| compound | space group | case | functional | remark | result |
|---|---|---|---|---|---|
| GeSi₃O₈ | No. 150 | - | rigid-ion Morse (force field) | - | V/N 17.6 Å³/atom |
| InAl₃N₄ | No. 6 | +4.5% isotropic strain within the (001) plane | PBE+D3 | - | conduction-band effective mass 0.20 m₀ |
| WMoTe₄ | - | two-dimensional (2D) nanosheet | revPBE | doubtful | conduction-band effective mass 0.51 m₀ |
| HfSnS₄ | No. 10 | -1.5% isotropic strain within the (100) plane | PBE+D3(BJ) | - | lattice parameter along the a axis 5.848 Å; cell parameter along the b axis 3.570 Å; lattice parameter c 6.263 Å; theoretical density 5.405 g/cm^3; nearest-neighbor distance averaged over all atoms 2.535 Å; minimum first-shell distance around S 2.527 Å |
| LuNi₉Hg₂ | No. 127 | - | GGA-PBE | - | maximum spin magnetic moment on a single atom 0.410 Bohr magnetons |
| AgPtMnF₆ | No. 9 | - | PBE+U | - | V/N 14.6 Å³/atom |
| In₃SbPAs | No. 156 | - | PET-OMAD-S+D3(BJ) (machine-learned potential) | - | V/N 28.3 Å³/atom |
| InGa3N4 | P63mc | +2.25% shear strain between [1-100] and [0001] | r²SCAN | - | nearest-neighbor distance averaged over all atoms 1.972 Å; minimum first-shell distance around In 2.121 Å; longest center-to-vertex distance in the In coordination polyhedron 2.168 Å |
| ScYAl₂O₆ | No. 44 | - | GW (G0W0@PBE) | - | theoretical electronic band gap 6.17 eV |
| InVTe4 | P2/m | +0.75% biaxial strain in the (001) plane | PBE+D3(BJ) | - | longest center-to-vertex distance in the Te coordination polyhedron 2.962 Å; ε_zz (z normal to the (001) plane) -0.558 % |
| Ga₄PAs₃ | No. 38 | -3% isotropic strain within the (001) plane | PET-OMat-S (machine-learned potential) | - | strain energy E_s 14.65 meV/atom; average in-plane stress (tensile positive) -3.540 GPa |
| TaW2MoSe8 | Pmm2 | - | optB88-vdW | - | N(E) within ~0.4 eV of E_F 0.257 states/eV per atom |